wz-CoO(0001) with 5.7 bridging OH nm⁻², as a model of the native oxide on cobalt, reaction C3H9OSi* + H2O → C3H10OSi + OH* at a full inhibitor layer of (dimethylamino)trimethylsilane (bound by SiMe3(NMe2) + H* → SiC3H9* + C2H7N; 2.8 per nm²), surface cell area 1.40 nm² by r2SCAN+rVV10 (remark: this method missed its lab check on layers' densities and losses; a higher saddle may lie on the way; the saddle may be that of another motion; the top comes before the co-reactant splits) -> apparent activation energy relative to the separated reactants 0.16 eV
a-Al2O3 slab with 7.2 surface OH per nm², reaction O-H* + InCp → O-In* + CpH (InCp = (cyclopentadienyl)indium) at a full inhibitor layer of aniline (bound by aniline + OH* → C6H6N* + H2O; 4.5 per nm²), surface cell area 1.11 nm² by rev-vdW-DF2//r2SCAN+rVV10 (remark: not checked against measurements; one patch of a glass that a learned potential made; the slab has a lower form) -> apparent activation energy relative to the separated reactants 1.84 eV, ETS − EIS, with the adsorbed state as initial state (IS) 2.14 eV, change in transition-state energy due to the inhibitor (inhibited − uninhibited, most favorable site on each) 1.89 eV, ΔEr for forming the adsorbed products from the non-interacting reactants 0.19 eV, E(separated products) − E(separated reactants) 0.44 eV
hydroxylated monoclinic ZrO2(-111), with 4.5 bridging OH per nm², reaction Ru(tmm)(CO)3 → Ru(tmm)(CO)2* + CO (Ru(tmm)(CO)3 = tricarbonyl(trimethylenemethane)ruthenium) at a full inhibitor layer of ethanol (bound by EtOH + OH* → C2H5O* + H2O; 4.5 per nm²), 1.33 nm² cell by HSE06-D3(BJ)//r2SCAN+rVV10 (remark: not checked against measurements; a higher saddle may lie on the way; from a constrained structure, not a true saddle; the constraint may raise the top) -> apparent activation energy relative to the separated reactants 2.78 eV, ETS − EIS, with the adsorbed state as initial state (IS) 3.35 eV, change in transition-state energy due to the inhibitor (inhibited − uninhibited, most favorable site on each) 2.07 eV
a-SiO2 slab with 4.1 surface OH per nm², reaction O-H* + GaCl3 → O-GaCl2* + HCl at a full inhibitor layer of (dimethylamino)trimethylsilane (bound by SiMe3(NMe2) + H* → SiC3H9* + C2H7N; 2.8 per nm²), surface cell area 1.45 nm² by optB88-vdW//r2SCAN+rVV10 (remark: not checked against measurements; includes a rearrangement of the surface; one patch of a glass that a learned potential made; the slab has a lower form) -> apparent activation energy relative to the separated reactants 0.17 eV, ETS − EIS, with the adsorbed state as initial state (IS) 0.91 eV, change in transition-state energy due to the inhibitor (inhibited − uninhibited, most favorable site on each) 0.63 eV, ΔEr for forming the adsorbed products from the non-interacting reactants 0.03 eV, E(separated products) − E(separated reactants) -0.08 eV
bare TiN(100), reaction MoO2(acac)2 → C10H13MoO6* + H* (by C-H scission, with the H going to the surface's N; MoO2(acac)2 = bis(acetylacetonato)dioxomolybdenum), 1.78 nm² cell by rev-vdW-DF2//r2SCAN+rVV10 (remark: r2SCAN+rVV10 missed its lab check on barriers; crowded by its periodic images) -> apparent activation energy relative to the separated reactants -3.54 eV
a-HfO2 slab with 6.7 surface OH per nm², reaction [C2H5O]* + Hf(MeCp)2Me(OMe) → Me* + [C2H5O]Hf(MeCp)2(OMe) (Hf(MeCp)2Me(OMe) = methoxo(methyl)bis(methylcyclopentadienyl)hafnium) at a full inhibitor layer of ethanol (bound by EtOH + OH* → C2H5O* + H2O; 5.9 per nm²), less one molecule per cell,, surface cell area 1.19 nm² by HSE06-D3(BJ)//r2SCAN+rVV10 (remark: not checked against measurements; from a constrained structure, not a true saddle; one patch of a glass that a learned potential made) -> apparent activation energy relative to the separated reactants 1.82 eV, ETS − EIS, with the adsorbed state as initial state (IS) 2.86 eV
bare W(110), reaction MoCp2H2 → C10H11Mo* + H* (by C-H scission; MoCp2H2 = bis(cyclopentadienyl)dihydridomolybdenum) at a full inhibitor layer of butanethiol (bound by BuSH → C4H9S* + ½ H2; 6.1 per nm²), less one molecule per cell,, 1.48 nm² cell by rev-vdW-DF2//r2SCAN+rVV10 (remark: not checked against measurements; an unconfirmed saddle; the inhibitors move aside, over an unknown barrier; the reference layer relaxed to a lower form) -> apparent activation energy relative to the separated reactants 0.83 eV, ETS − EIS, with the adsorbed state as initial state (IS) 1.29 eV
bare (0001) face of ruthenium, reaction Ru(EtCp)2 → C14H17Ru* + H* (by C-H scission; Ru(EtCp)2 = bis(ethylcyclopentadienyl)ruthenium) at a full inhibitor layer of (3-aminopropyl)triethoxysilane (bound by APTES → SiC9H22NO3* + ½ H2; 1.3 per nm²), less one molecule per cell,, surface cell area 1.57 nm² by rev-vdW-DF2//r2SCAN+rVV10 (remark: not checked against measurements; a higher saddle may lie on the way) -> apparent activation energy relative to the separated reactants -1.17 eV, ETS − EIS, with the adsorbed state as initial state (IS) 0.24 eV, change in transition-state energy due to the inhibitor (inhibited − uninhibited, most favorable site on each) 0.66 eV
bare Mo(110), reaction [C8H17O3P]H* + MoCl5 → [C8H17O3P]MoCl4* + HCl at a full inhibitor layer of octylphosphonic acid (bound by OctPO3H2 → PC8H18O3* + ½ H2; 5.9 per nm²), 1.54 nm² cell by optB88-vdW//r2SCAN+rVV10 (remark: not checked against measurements; from a constrained structure, not a true saddle) -> apparent activation energy relative to the separated reactants 7.03 eV
bare (111) face of copper, reaction Ru(EtCp)(dmpd) → Ru(dmpd)* + EtCp* (Ru(EtCp)(dmpd) = (2,4-dimethylpentadienyl)(ethylcyclopentadienyl)ruthenium) at a full inhibitor layer of aniline (bound by aniline → C6H6N* + ½ H2; 5.4 per nm²), surface cell area 1.48 nm² by r2SCAN+rVV10 (remark: not checked against measurements; a surface atom is drawn up, over an unknown barrier; from a constrained structure, not a true saddle) -> apparent activation energy relative to the separated reactants 2.94 eV, ETS − EIS, with the adsorbed state as initial state (IS) 3.47 eV, change in transition-state energy due to the inhibitor (inhibited − uninhibited, most favorable site on each) 2.92 eV
native copper oxide modeled as Cu2O(100) with 5.6 bridging OH nm⁻², reaction O-H* + HfCl4 → O-HfCl3* + HCl at a full inhibitor layer of acetylacetone (enol) (bound by Hacac + OH* → C5H7O2* + H2O; 2.8 per nm²), less one molecule per cell,, surface cell area 1.43 nm² by HSE06-D3(BJ)//r2SCAN+rVV10 (remark: not checked against measurements; the inhibitors move aside, over an unknown barrier) -> apparent activation energy relative to the separated reactants -0.89 eV, ETS − EIS, with the adsorbed state as initial state (IS) 1.28 eV, change in transition-state energy due to the inhibitor (inhibited − uninhibited, most favorable site on each) 0.04 eV, ΔEr for forming the adsorbed products from the non-interacting reactants -1.16 eV, E(separated products) − E(separated reactants) -1.05 eV
bare (0001) face of cobalt, reaction MoCl5 → MoCl5* (between the inhibitors) at a full inhibitor layer of butanal (bound by butanal → C4H7O* + ½ H2; 6.1 per nm²), less one molecule per cell,, surface cell area 1.47 nm² by r2SCAN+rVV10 (remark: not checked against measurements; the inhibitors move aside, over an unknown barrier; the reference layer relaxed to a lower form; the top may be a constrained point on the way into the layer) -> apparent activation energy relative to the separated reactants -0.90 eV
bare cubic TaN(100), distorted, reaction Hf(NMe2)4 → Hf(NMe2)3* + NMe2* (Hf(NMe2)4 = tetrakis(dimethylamido)hafnium), 1.54 nm² cell by rev-vdW-DF2//r2SCAN+rVV10 (remark: r2SCAN+rVV10 missed its lab check on barriers; a structure isn't fully relaxed; its electronic state is in doubt; the ideal slab's distortion is peculiar to this cell) -> apparent activation energy relative to the separated reactants -2.49 eV
bare CoSi2(111), ending in a Si-Co-Si trilayer, reaction MoO2Cl2 → MoO2Cl* + Cl* at a full inhibitor layer of aniline (bound by aniline → C6H6N* + H*; 3.6 per nm²), 1.10 nm² cell by r2SCAN+rVV10 (remark: not checked against measurements; from a constrained structure, not a true saddle; the inhibitors move aside, over an unknown barrier; the top may be a constrained point on the way into the layer) -> apparent activation energy relative to the separated reactants 0.23 eV, change in transition-state energy due to the inhibitor (inhibited − uninhibited, most favorable site on each) 3.51 eV
hydroxylated wurtzite ZnO(0001) (5.6 bridging OH/nm²), reaction [C6H6N]* + HfCl4 → Cl* + [C6H6N]HfCl3 at a full inhibitor layer of aniline (bound by aniline + OH* → C6H6N* + H2O; 4.9 per nm²), less one molecule per cell,, surface cell area 1.44 nm² by HSE06-D3(BJ)//r2SCAN+rVV10 (remark: not checked against measurements; from a constrained structure, not a true saddle; the constraint may raise the top; the polar slab has an unscreened field) -> apparent activation energy relative to the separated reactants 0.42 eV, ETS − EIS, with the adsorbed state as initial state (IS) 1.13 eV
a-Ta2O5 slab with 4.7 surface OH per nm², reaction O-H* + MoCl5 → O-MoCl4* + HCl at a full inhibitor layer of butanethiol (bound by BuSH + OH* → C4H9S* + H2O; 3.1 per nm²), less one molecule per cell,, surface cell area 1.27 nm² by HSE06-D3(BJ)//r2SCAN+rVV10 (remark: not checked against measurements; from a constrained structure, not a true saddle; one patch of a glass that a learned potential made; the products lie above the transition state; the slab has a lower form) -> apparent activation energy relative to the separated reactants -1.54 eV, change in transition-state energy due to the inhibitor (inhibited − uninhibited, most favorable site on each) 0.92 eV
Si0.5Ge0.5(100) with OH on each dimer's Si and H on its Ge, on alternate sides of the row, reaction Ge-H* + MoO2Cl2 → Ge-(MoO2Cl2·H)*, surface cell area 1.22 nm² by HSE06-D3(BJ)//r2SCAN+rVV10 (remark: r2SCAN+rVV10 missed its lab check on barriers; one random arrangement of the alloy) -> apparent activation energy relative to the separated reactants -0.29 eV
a-Si3N4 surface bearing 4.3 NH2 groups and 4.3 NH groups per nm², reaction [C6H12BO2]* + Ru(tmm)(CO)3 → [C6H12BO2]Ru(tmm)(CO)2* + CO (Ru(tmm)(CO)3 = tricarbonyl(trimethylenemethane)ruthenium) at a full inhibitor layer of pinacolborane (bound by HBpin + H* → BC6H12O2* + H2; 1.7 per nm²), less one molecule per cell,, surface cell area 1.16 nm² by optB88-vdW//r2SCAN+rVV10 (remark: not checked against measurements; its edge-sharing tetrahedra may be unusually reactive; one patch of a glass that a learned potential made; the slab has a lower form) -> apparent activation energy relative to the separated reactants 1.02 eV, ETS − EIS, with the adsorbed state as initial state (IS) 2.00 eV, ΔEr for forming the adsorbed products from the non-interacting reactants 0.74 eV, E(separated products) − E(separated reactants) 0.95 eV
amorphous MoO3 slab with a surface OH density of 4.1 per nm², modeling the native oxide on molybdenum, reaction [C4H9O3P]H* + MoCl5 → [C4H9O3P]MoCl4* + HCl at a full inhibitor layer of butylphosphonic acid (bound by BuPO3H2 + OH* → PC4H10O3* + H2O; 3.4 per nm²), surface cell area 1.46 nm² by HSE06-D3(BJ)//r2SCAN+rVV10 (remark: not checked against measurements; from a constrained structure, not a true saddle; one patch of a glass that a learned potential made; the products lie above the transition state) -> apparent activation energy relative to the separated reactants -0.61 eV
OH-terminated hexagonal La2O3(0001) at a coverage of 10.0 OH nm⁻², reaction O-H* + MoO2Cl2 → O-MoOCl2(OH)*, surface cell area 1.20 nm² by r2SCAN+rVV10 (remark: this method missed its lab check on barriers; a higher saddle may lie on the way; other bonds change too; the saddle may be that of another motion; the slab has a lower form; the surface has many forms, and lower ones may exist) -> apparent activation energy relative to the separated reactants -2.28 eV